DFT results

## orthorhombic BeSiN2 [Pna21, orthorhombic], S incorporated on the N sublattice (S_N) (site 2 of 2), substitution level 1/32
DFT (LDA) results
remark: doubtful: it includes the strain energy of another functional's geometry
substitution energy: 5.6 eV

## L12 NbRu3, vanadium incorporated on the Nb sublattice, substitution level 1/8
DFT-PBEsol results
substitution energy: 0.3 eV

## Ti4GaC2Se [P-6m2, hexagonal], Nb incorporated on the Ti sublattice (Nb_Ti) (site 2 of 2), substitution level 1/16
DFT-r2SCAN results
substitution energy: 0.3 eV

## BaWO4 [C2/c, monoclinic], vanadium incorporated on the W sublattice, substitution level 1/4
DFT (LDA) results
remark: doubtful: it includes the strain energy of another functional's geometry
substitution energy: 1.8 eV

## c-Zr3N4, Re incorporated on the Zr sublattice (Re_Zr), substitution level 1/12
DFT-PBEsol results
substitution energy: 5.6 eV

## Mg3V2O8 [Cmce], Ge substituting for Mg (site 1 of 2), 1 in 6
DFT-PBEsol results
substitution energy: 4.2 eV

## LaFI2, Bi substituting for La in a sheet, 1 in 9
DFT-r2SCAN results
substitution energy: 6.1 eV

## ZrNiInSe3 [Cmcm, orthorhombic], Co incorporated on the Ni sublattice (Co_Ni), substitution level 1/6
PET-OMat-S (machine-learned potential) results
substitution energy: 0.2 eV